DFT results

Within HSE, TlBi7V8O32 (P2) is found to have a theoretical bandgap energy of 2.40 eV. Within r²SCAN, Ta2ReCo (Fm-3m, #225) is found to have a shear modulus G of 114 GPa and an E of 297 GPa.